Simulation summary

| crystal | symmetry | functional | electron effective mass [electron masses] |
|---|---|---|---|
| monoclinic C6H22Cl7N4Rh | C2/c | r2SCAN+rVV10 | 1.70 |
| CH4MoN2O4 | P2/c | r2SCAN+rVV10 | 7.00 |
| tetragonal Tl2ZrCl5F | I4mm | r2SCAN+rVV10 | 1.80 |
| triclinic C5H8ClN5O6 | P-1 | r2SCAN+rVV10 | 3.90 |
| monoclinic scandium phosphide ScP5 | P2_1/m | r²SCAN | 0.47 |
| MgVO2 | Fd-3m | r2SCAN+U | 0.40 |
| hexagonal GdHS | P6_3/mmc | r²SCAN | 0.56 |
| monoclinic lithium silver zinc fluoride Li2Ag2ZnF6 | C2/m | r²SCAN | 0.63 |
| NaNiGaF6 | P42nm | r2SCAN+U | 45.00 |
| tetragonal magnesium iron rhodium oxide MgFeRhO4 | P4_122 | r2SCAN+U | 3.90 |
| tetragonal strontium aluminum tantalate | P4/mmm | r²SCAN | 0.44 |
| trigonal potassium calcium indium chloride KCaInCl6 | P-31c | r2SCAN+rVV10 | 1.10 |
| KPb2IO6 | P21/c | r²SCAN | 1.40 |
| monoclinic thallium manganese titanium selenide Tl2Mn2TiSe4 | C2/m | r²SCAN | 1.90 |
| trigonal sodium magnesium aluminum chloride NaMgAlCl6 | P-31c | r²SCAN | 0.53 |
| orthorhombic rubidium sodium silver bromide Rb2NaAgBr4 | Imma | r2SCAN+rVV10 | 0.35 |